DFT results

H2CuSe2O6 (space group P21/c), Ag substituting for Cu, 1 in 4 | r²SCAN+rVV10 (remark: not the ground state; doubtful: the cells may be in different spin or electronic states, so their differences needn't come from the stated change) | net magnetic moment of the simulation cell (spin only) 2 Bohr magnetons
barytocalcite BaC<sub>2</sub>CaO<sub>6</sub>, B<sub>C</sub> (site 2 of 2), 1 in every 8 substituted | r²SCAN | net magnetic moment of the simulation cell (spin only) 1 Bohr magnetons | maximum atom-resolved spin moment 0.388 Bohr magnetons